Q: What does LDA give for ordered InAs0.5Sb0.5 in P4/nmm, No. 129 (starting from the P4/nmm structure) (remark: doubtful)?
A: The mean density of states in a window of roughly ±0.2 eV centred on E_F is 0.344 states/eV per atom.

Q: What does PBEsol+SOC give for L21 MnPd2In?
A: The mean density of states in a window of roughly ±0.2 eV centred on E_F is 0.472 states/eV per atom, the maximum site-projected spin moment is 3.863 Bohr magnetons and the magnitude of the largest atomic orbital magnetic moment is 0.012 Bohr magnetons.
In the lab, it shows an ordered moment of 4.3 μB (cubic, for Mn, 4.2 K).

Task: estimate the r2SCAN+SOC result for Ru2CoAgAl6 in Amm2, No. 38 (under an applied pressure of 10 GPa).
Answer: mean density of states in a window of roughly ±0.2 eV centred on E_F 0.340 states/eV per atom

Task: estimate the r2SCAN+SOC result for Ta2Ru5 in R-3m, No. 166.
Answer: mean density of states in a window of roughly ±0.2 eV centred on E_F 1.150 states/eV per atom